Calculated properties

hybrid DFT (HSE06) predicts that C on B's site next to S on N's site in BN [F-43m] (charge +1, spin 1/2, about C3v symmetry, nucleus: N with 1 C at 1.46 Å and 3 B at 1.56 to 1.61 Å, 1.46 Å from the atom with the most spin, mean of 3 alike) has a p-orbital spin population in the atom's PAW sphere of -0.012 electrons.

hybrid DFT (HSE06) gives a C-for-O substitution complexed with a Sc-for-Zr substitution (C_O–Sc_Zr) in monoclinic zirconia (charge 0, spin 1/2, on the O site with 3 Zr at a mean 2.09 Å, about C1 symmetry, nucleus: O with 3 Zr at 2.01 to 2.11 Å, 2.82 Å from the atom with the most spin) (remark: this charge is never the stable one) a p-orbital spin population in the atom's PAW sphere of 0.011 electrons.

hybrid DFT (HSE06) predicts that the H interstitial complexed with the H interstitial (H_i–H_i) in θ-alumina (charge -1, spin 1/2, about C1 symmetry, nucleus: O with 3 Al at 1.76 to 1.83 Å, 2.53 Å from the atom with the most spin) (remark: this charge is never the stable one) has a p-orbital spin population in the atom's PAW sphere of 0.029 electrons.

hybrid DFT (HSE06) gives a F-for-O substitution complexed with a Li-for-Ga substitution (F_O–Li_Ga) in monoclinic gallium oxide (charge +1, spin 1, on the Ga site with 4 O at a mean 1.84 Å and the O site with 3 Ga at a mean 1.91 Å, about Cs symmetry, nucleus: O with 3 Ga at 1.85 to 2.00 Å, 2.48 Å from the atom with the most spin, mean of 2 alike) a p-orbital spin population in the atom's PAW sphere of 0.126 electrons.